## calcium magnesium silicide in F4̄3m, no. 216
DFT-r2SCAN results
distance to the next valence band: 0.00 eV

## tetragonal cerium niobate
r2SCAN+U results
electron mass (in the ab plane): 4.5 m_e
electron mass (along c): 37 m_e

## ZnCuAg₂Ba₂F₁₄ in C2/c, no. 15
DFT-r2SCAN results
nearest neighbours (Cu–F): 1.89 Å
nearest neighbours (Zn–F): 1.98 Å
nearest neighbours (Ag–F): 2.06 Å
nearest neighbours (Ba–F): 2.65 Å

## MoTi₇N₈ in Fm3̄m, no. 225
DFT-r2SCAN results
mean Bader charge (Ti): 1.85 e
mean Bader charge (Mo): 1.48 e
mean Bader charge (N): -1.80 e

## PbHfV2O8 in P-3m1
r2SCAN shifted to the HSE06 gap results
refractive index at long wavelengths: 2.03
electronic permittivity: 4.12
refractive index at 589 nm: 2.09
birefringence at long wavelengths: 0.092
birefringence at 589 nm: 0.089
Abbe number: 25

## NaCaAlF6·H2O in P21/c
DFT-r2SCAN results
gap slope with pressure: 65.9 meV/GPa
calculated gap slope with log volume: -4.64 eV
calculated least direct gap slope with log volume: -4.64 eV
hydrostatic bulk modulus: 70.4 GPa

## ordered RhSeBr₀.₅Cl₀.₅ in Cm, no. 8
DFT-HSE06 results
calculated band gap: 1.80 eV

## Ca₃CuNi₂P₄O₁₆ in C2/c, no. 15
DFT-HSE06 results
calculated band gap: 4.03 eV

## SrAg4Bi in F-43m
DFT-r2SCAN results
wavelength (dip in reflectance): 450 nm
reflectance (dip in reflectance): 53 %

## Sc₂Pr₂BaO₇ in P4₂/mnm, no. 136
DFT-r2SCAN results
mean Bader basin volume (Ba): 22.7 Å³
mean Bader basin volume (Pr): 17.5 Å³
mean Bader basin volume (Sc): 8.1 Å³
mean Bader basin volume (O): 14.2 Å³

## PdTe₂Se₄ in Cmmm, no. 65
r2SCAN+rVV10 results
interband ε2 (0.5 eV): 129
interband ε2 (0.75 eV): 126
interband ε2 (1 eV): 71
interband ε2 (1.25 eV): 35
interband ε2 (1.5 eV): 22
interband ε2 (2 eV): 13

## Al₈Zn₂V in C2/m, no. 12
DFT-r2SCAN results
mean Bader basin volume (V): 13.8 Å³
mean Bader basin volume (Zn): 17.1 Å³
mean Bader basin volume (Al): 15.2 Å³

## Pt₃IrZr₂Si₄ in P4̄m2, no. 115
DFT-r2SCAN results
mean Bader charge (Zr): 1.76 e
mean Bader charge (Ir): -1.41 e
mean Bader charge (Pt): -2.07 e
mean Bader charge (Si): 1.02 e

## Ba2CaCr2F14 in P2/c
r2SCAN+U results
energy of formation: -3.41 eV/atom

## titanium aluminide in Cmcm, no. 63
DFT-r2SCAN results
states at the Fermi level: 0.72 per eV per atom

## C10H7F2N3O in P-1
r2SCAN+rVV10 results
bulk over shear modulus: 2.90
longitudinal sound speed: 3.57 km/s
transverse sound speed: 1.74 km/s
mean sound speed: 1.95 km/s
Debye temperature: 272 K
minimum lattice thermal conductivity: 0.86 W/(m K)